Compound  Symmetry  Method  Result
W2Ru5GaB2  P4/mbm, tetragonal  r2SCAN  interband imaginary permittivity ε″ at 3 eV 24; interband imaginary permittivity ε″ at 5 eV 16
Cu3GaTe4  R3m  r2SCAN+rVV10  interband imaginary permittivity ε″ at 3 eV 4.6; interband imaginary permittivity ε″ at 5 eV 12
Ca4BiAsN  I4mm, tetragonal  r2SCAN+rVV10  interband imaginary permittivity ε″ at 0.5 eV 21; interband imaginary permittivity ε″ at 0.75 eV 12; interband imaginary permittivity ε″ at 1 eV 8.0; interband imaginary permittivity ε″ at 1.25 eV 6.0; interband imaginary permittivity ε″ at 1.5 eV 3.7; interband imaginary permittivity ε″ at 2 eV 0.27
Ca2N  R-3m, rhombohedral  r2SCAN+rVV10  interband imaginary permittivity ε″ at 0.5 eV 0.00; interband imaginary permittivity ε″ at 0.75 eV 0.00; interband imaginary permittivity ε″ at 1 eV 0.00; interband imaginary permittivity ε″ at 1.25 eV 0.00; interband imaginary permittivity ε″ at 1.5 eV 0.02; interband imaginary permittivity ε″ at 2 eV 1.7
La12GeSi6  Im-3, cubic  r2SCAN  interband imaginary permittivity ε″ at 3 eV 12; interband imaginary permittivity ε″ at 5 eV 5.3
La3RuGa3Ge2  P-62m, hexagonal  r2SCAN  interband imaginary permittivity ε″ at 3 eV 20; interband imaginary permittivity ε″ at 5 eV 7.2
Ca2Au2Sb  Immm  r2SCAN+rVV10  interband imaginary permittivity ε″ at 0.5 eV 9.4; interband imaginary permittivity ε″ at 0.75 eV 10; interband imaginary permittivity ε″ at 1 eV 15; interband imaginary permittivity ε″ at 1.25 eV 14; interband imaginary permittivity ε″ at 1.5 eV 17; interband imaginary permittivity ε″ at 2 eV 18
SrCa6Mg5  Cmmm, orthorhombic  r2SCAN  interband imaginary permittivity ε″ at 0.5 eV 92; interband imaginary permittivity ε″ at 0.75 eV 42; interband imaginary permittivity ε″ at 1 eV 25; interband imaginary permittivity ε″ at 1.25 eV 14; interband imaginary permittivity ε″ at 1.5 eV 8.3; interband imaginary permittivity ε″ at 2 eV 6.3
Ca3Ni4Si2  C2/m, monoclinic  r2SCAN  interband imaginary permittivity ε″ at 0.5 eV 22; interband imaginary permittivity ε″ at 0.75 eV 40; interband imaginary permittivity ε″ at 1 eV 26; interband imaginary permittivity ε″ at 1.25 eV 19; interband imaginary permittivity ε″ at 1.5 eV 14; interband imaginary permittivity ε″ at 2 eV 12
TiPdAuAl  F-43m, cubic  r2SCAN  interband imaginary permittivity ε″ at 0.5 eV 26; interband imaginary permittivity ε″ at 0.75 eV 39; interband imaginary permittivity ε″ at 1 eV 32; interband imaginary permittivity ε″ at 1.25 eV 18; interband imaginary permittivity ε″ at 1.5 eV 14; interband imaginary permittivity ε″ at 2 eV 12
Zr6In2C  P4/mmm, tetragonal  r2SCAN  interband imaginary permittivity ε″ at 0.5 eV 64; interband imaginary permittivity ε″ at 0.75 eV 36; interband imaginary permittivity ε″ at 1 eV 29; interband imaginary permittivity ε″ at 1.25 eV 22; interband imaginary permittivity ε″ at 1.5 eV 18; interband imaginary permittivity ε″ at 2 eV 22
Hf4AlC2O  P-6m2  r2SCAN  interband imaginary permittivity ε″ at 0.5 eV 25; interband imaginary permittivity ε″ at 0.75 eV 22; interband imaginary permittivity ε″ at 1 eV 30; interband imaginary permittivity ε″ at 1.25 eV 26; interband imaginary permittivity ε″ at 1.5 eV 20; interband imaginary permittivity ε″ at 2 eV 22
La8RhAl2  Immm, orthorhombic  r2SCAN  interband imaginary permittivity ε″ at 3 eV 12; interband imaginary permittivity ε″ at 5 eV 6.2
SrPd7Bi2P2  C2/m, monoclinic  r2SCAN  interband imaginary permittivity ε″ at 0.5 eV 52; interband imaginary permittivity ε″ at 0.75 eV 38; interband imaginary permittivity ε″ at 1 eV 30; interband imaginary permittivity ε″ at 1.25 eV 26; interband imaginary permittivity ε″ at 1.5 eV 18; interband imaginary permittivity ε″ at 2 eV 16
LaCo3Sn2  P63/mmc, hexagonal  r2SCAN  interband imaginary permittivity ε″ at 3 eV 11; interband imaginary permittivity ε″ at 5 eV 7.4
Hf3Fe2In  P4/mmm  r2SCAN  interband imaginary permittivity ε″ at 0.5 eV 43; interband imaginary permittivity ε″ at 0.75 eV 30; interband imaginary permittivity ε″ at 1 eV 21; interband imaginary permittivity ε″ at 1.25 eV 20; interband imaginary permittivity ε″ at 1.5 eV 19; interband imaginary permittivity ε″ at 2 eV 22
Zr4CuAl  I422, tetragonal  r2SCAN  interband imaginary permittivity ε″ at 0.5 eV 102; interband imaginary permittivity ε″ at 0.75 eV 58; interband imaginary permittivity ε″ at 1 eV 58; interband imaginary permittivity ε″ at 1.25 eV 47; interband imaginary permittivity ε″ at 1.5 eV 33; interband imaginary permittivity ε″ at 2 eV 22
NpOSe  P4/nmm, tetragonal  r2SCAN  interband imaginary permittivity ε″ at 3 eV 7.7; interband imaginary permittivity ε″ at 5 eV 4.3
BiAuTe  P3m1, trigonal  r2SCAN+rVV10  interband imaginary permittivity ε″ at 0.5 eV 40; interband imaginary permittivity ε″ at 0.75 eV 98; interband imaginary permittivity ε″ at 1 eV 138; interband imaginary permittivity ε″ at 1.25 eV 79; interband imaginary permittivity ε″ at 1.5 eV 46; interband imaginary permittivity ε″ at 2 eV 23
Sr2Au6AlSi  R-3m, rhombohedral  r2SCAN  interband imaginary permittivity ε″ at 0.5 eV 59; interband imaginary permittivity ε″ at 0.75 eV 43; interband imaginary permittivity ε″ at 1 eV 32; interband imaginary permittivity ε″ at 1.25 eV 27; interband imaginary permittivity ε″ at 1.5 eV 22; interband imaginary permittivity ε″ at 2 eV 13
Ti4GeN3  P63/mmc, hexagonal  r2SCAN  interband imaginary permittivity ε″ at 0.5 eV 46; interband imaginary permittivity ε″ at 0.75 eV 50; interband imaginary permittivity ε″ at 1 eV 46; interband imaginary permittivity ε″ at 1.25 eV 39; interband imaginary permittivity ε″ at 1.5 eV 34; interband imaginary permittivity ε″ at 2 eV 23
Hf5ZnIn4  P4/mmm  r2SCAN  interband imaginary permittivity ε″ at 0.5 eV 53; interband imaginary permittivity ε″ at 0.75 eV 38; interband imaginary permittivity ε″ at 1 eV 23; interband imaginary permittivity ε″ at 1.25 eV 18; interband imaginary permittivity ε″ at 1.5 eV 19; interband imaginary permittivity ε″ at 2 eV 17
BaMgPt  P4/nmm, tetragonal  r2SCAN  interband imaginary permittivity ε″ at 3 eV 12; interband imaginary permittivity ε″ at 5 eV 3.4
V4AuZnC2  P-6m2  r2SCAN  interband imaginary permittivity ε″ at 3 eV 14; interband imaginary permittivity ε″ at 5 eV 9.3